Formula, Symmetry, Method, Volume per atom [Å^3/atom]
orthorhombic ScB5N6, "Amm2, #38", PET-OMAD-S+D3(BJ) (machine-learned potential), 9.2
WMoO4, Cm, PET-OMAD-S+D3(BJ) (machine-learned potential), 11.2